DFT results

Cu2MnSiS4 [I-42m] by DFT (PBEsol) => lowest q = 0 optical phonon frequency ν_opt (minus sign if imaginary) 71.68 cm-1
CaMgNi2In4 intermetallic [Amm2] by PET-OMat-S (machine-learned potential) => lowest q = 0 optical phonon frequency ν_opt (minus sign if imaginary) 62.89 cm-1
FeCoNi2 intermetallic [P-3m1] by MEAM (force field) => lowest q = 0 optical phonon frequency ν_opt (minus sign if imaginary) 95.38 cm-1
V3Cr2Ru intermetallic [P4/mmm] by PET-OMat-S (machine-learned potential) => lowest q = 0 optical phonon frequency ν_opt (minus sign if imaginary) 97.92 cm-1